First-principles data

formula; symmetry; case; theory; remark; result
cubic Y3ScO6; Ia-3; temperature: 600; DFT (r2SCAN); -; "lattice thermal conductivity along the most conductive direction at 600 K (BTE, r2SCAN) 4.49 W m-1 K-1; isotopically pure average lattice thermal conductivity at 600 K (r2SCAN, BTE) 4.50 W m-1 K-1; 4ph scattering rate Γ_4ph normalised by the total rate for heat-carrying modes at 600 K (BTE with r2SCAN force constants) 3.9 %; MFP below which phonons contribute 50% of κ_lat at 600 K (r²SCAN, BTE) 30.7 nm; r2SCAN phonon thermal conductivity in the a direction at 600 K from Boltzmann transport theory 4.49 W m-1 K-1; κ_lat,b (600 K, BTE, r2SCAN) 4.49 W m-1 K-1"
t-LaVO4; -; -; DFT (r2SCAN); -; lattice thermal conductivity along the most conductive direction at 600 K (BTE, r2SCAN) 5.01 W m-1 K-1
polar orthorhombic ZrO2; -; -; DFT (r2SCAN); -; lattice thermal conductivity along the most conductive direction at 600 K (BTE, r2SCAN) 5.03 W m-1 K-1
orthorhombic ordered Ga0.2Al0.8Sb; Imm2; temperature: 600; r²SCAN+rVV10; -; "lattice thermal conductivity along the most conductive direction at 600 K (BTE, r2SCAN) 17.08 W m-1 K-1; isotopically pure average lattice thermal conductivity at 600 K (r2SCAN, BTE) 15.52 W m-1 K-1; 4ph scattering rate Γ_4ph normalised by the total rate for heat-carrying modes at 600 K (BTE with r2SCAN force constants) 27.8 %; MFP below which phonons contribute 50% of κ_lat at 600 K (r²SCAN, BTE) 325.3 nm; r2SCAN phonon thermal conductivity in the a direction at 600 K from Boltzmann transport theory 17.08 W m-1 K-1; κ_lat,b (600 K, BTE, r2SCAN) 13.74 W m-1 K-1"
chalcopyrite CdSnAs2; I-42d; temperature: 600; r²SCAN+rVV10; without scattering by electrons; "lattice thermal conductivity along the most conductive direction at 600 K (BTE, r2SCAN) 3.33 W m-1 K-1; isotopically pure average lattice thermal conductivity at 600 K (r2SCAN, BTE) 3.32 W m-1 K-1; r2SCAN phonon thermal conductivity in the a direction at 600 K from Boltzmann transport theory 3.30 W m-1 K-1; κ_lat,b (600 K, BTE, r2SCAN) 3.30 W m-1 K-1; phonon thermal conductivity along the c axis at 600 K from r2SCAN Boltzmann transport calculations 3.33 W m-1 K-1"
orthorhombic SrGa2O4; Pnma; -; DFT (r2SCAN); -; lattice thermal conductivity along the most conductive direction at 600 K (BTE, r2SCAN) 3.85 W m-1 K-1
cubic CaY2O4; Fd-3m; -; DFT (r2SCAN); -; lattice thermal conductivity along the most conductive direction at 600 K (BTE, r2SCAN) 7.68 W m-1 K-1
theta-Al2O3; C2/m; -; DFT (r2SCAN); -; lattice thermal conductivity along the most conductive direction at 600 K (BTE, r2SCAN) 22.53 W m-1 K-1
calcium ferrite-type MgAl2O4; Pnma; -; DFT (r2SCAN); -; lattice thermal conductivity along the most conductive direction at 600 K (BTE, r2SCAN) 8.39 W m-1 K-1
rhombohedral CdAl4As4Se; R3m; temperature: 600; r²SCAN+rVV10; -; "lattice thermal conductivity along the most conductive direction at 600 K (BTE, r2SCAN) 8.78 W m-1 K-1; isotopically pure average lattice thermal conductivity at 600 K (r2SCAN, BTE) 6.64 W m-1 K-1; 4ph scattering rate Γ_4ph normalised by the total rate for heat-carrying modes at 600 K (BTE with r2SCAN force constants) 28.0 %; MFP below which phonons contribute 50% of κ_lat at 600 K (r²SCAN, BTE) 29.7 nm; r2SCAN phonon thermal conductivity in the a direction at 600 K from Boltzmann transport theory 8.78 W m-1 K-1; κ_lat,b (600 K, BTE, r2SCAN) 8.78 W m-1 K-1"
GaGeO3; P-31m; -; DFT (r2SCAN); -; lattice thermal conductivity along the most conductive direction at 600 K (BTE, r2SCAN) 13.09 W m-1 K-1
rhombohedral CaZrO3; R3c; -; DFT (r2SCAN); -; lattice thermal conductivity along the most conductive direction at 600 K (BTE, r2SCAN) 4.47 W m-1 K-1
CsMgScS3; Cmcm; temperature: 600; DFT (r2SCAN); -; "lattice thermal conductivity along the most conductive direction at 600 K (BTE, r2SCAN) 1.60 W m-1 K-1; isotopically pure average lattice thermal conductivity at 600 K (r2SCAN, BTE) 1.14 W m-1 K-1; 4ph scattering rate Γ_4ph normalised by the total rate for heat-carrying modes at 600 K (BTE with r2SCAN force constants) 23.5 %; MFP below which phonons contribute 50% of κ_lat at 600 K (r²SCAN, BTE) 3.3 nm; r2SCAN phonon thermal conductivity in the a direction at 600 K from Boltzmann transport theory 1.60 W m-1 K-1; κ_lat,b (600 K, BTE, r2SCAN) 0.47 W m-1 K-1"
SrCa3O4; Cmmm; temperature: 600; DFT (r2SCAN); -; "lattice thermal conductivity along the most conductive direction at 600 K (BTE, r2SCAN) 4.80 W m-1 K-1; isotopically pure average lattice thermal conductivity at 600 K (r2SCAN, BTE) 4.38 W m-1 K-1; 4ph scattering rate Γ_4ph normalised by the total rate for heat-carrying modes at 600 K (BTE with r2SCAN force constants) 15.2 %; MFP below which phonons contribute 50% of κ_lat at 600 K (r²SCAN, BTE) 18.1 nm; r2SCAN phonon thermal conductivity in the a direction at 600 K from Boltzmann transport theory 3.93 W m-1 K-1; κ_lat,b (600 K, BTE, r2SCAN) 4.39 W m-1 K-1"